Task: estimate the r²SCAN result for an O atom (bonded to 2 In and 2 Zn; 3.32 Å from the defect) at interstitial H (charge -1; as a hydroxyl; nearest metals Ga at 2.4 Å, Ga at 2.5 Å, Zn at 2.8 Å, Ga at 2.9 Å and Ga at 3.1 Å) in InGaZnO4 in the amorphous state (remark: not checked against measurements; a learned potential made the glass; metals trap two of the electrons, and in HSE06 such forms are almost never as stable as charge +1; without the cell's charged background, about 0.2 eV higher per unit of positive charge; with the core hole its sign may differ).
Answer: initial-state contribution to the O 1s binding energy shift from the average over O atoms in the defect-free film -0.54 eV and initial-state O 1s core-level binding energy shift relative to the same atom in the defect-free structure -0.03 eV